Ba3SrZr2Hf2O12 (space group I4mm) by DFT-PBEsol => formation energy -3.39 eV/atom